Calculations on K2AcLaSe4 [P2/m] with HSE06 yield a calculated band gap of 3.15 eV.

With HSE06, we obtain for tetragonal Cd5STe4 [I-4] a calculated band gap of 1.52 eV.

Calculations on orthorhombic CuNCO [Cmcm] with PBE0 yield a calculated band gap of 3.83 eV.

With HISS, we obtain for rhombohedral Hf3S2SeTe3 [R3] (remark: doubtful) a calculated band gap of 0.54 eV.

With PBEsol, we obtain for orthorhombic Sn2MgSb2 [Cmc21] a calculated band gap of 0.00 eV.

With HSE06, we obtain for tetragonal Mg4CsPAs2 [P4/mmm] (biaxial ε_∥ = -2%, (100) plane) a calculated band gap of 1.83 eV.

With WC, we obtain for tetragonal Al4PAs3 [P-4m2] ((001) in-plane biaxial strain of +3%, no out-of-plane cell relaxation) a calculated band gap of 1.27 eV.

With v2-sregTM, we obtain for orthorhombic TiW2HfO8 [Cmmm] a calculated band gap of 0.00 eV.

With HSE12, we obtain for inverse Heusler AlFeMn2 [F-43m] (in the unit cell of Mn2FeGa) a calculated band gap of 0.00 eV.

Calculations on trigonal HfSiC2 [P3m1] (under uniaxial strain of +0.5% in the [0001] direction) with MN12-SX yield a calculated band gap of 2.00 eV.

With HSE12, we obtain for tetragonal Sn2Ag [I4/mcm] a calculated band gap of 0.00 eV.

Calculations on monoclinic Cu3AgIr [Cm] (biaxial ε_∥ = +3.6%, (001) plane) with HSE06 yield a calculated band gap of 0.00 eV.

Calculations on ScZrBi [P4/nmm] with N12 yield a calculated band gap of 0.00 eV.

With LDA (VWN), we obtain for cubic AlCoNiTi [F-43m] (P = 8 GPa) a calculated band gap of 0.00 eV.

With HSE06, we obtain for cubic Rh4TiHf3As4 [P-43m] a calculated band gap of 1.38 eV.

With HSE06, we obtain for monoclinic AlTa2C [Cm] a calculated band gap of 0.00 eV. In experiments on AlTa2C (211 MAX phase, P63/mmc), the band gap is 0 eV (a metal, no gap).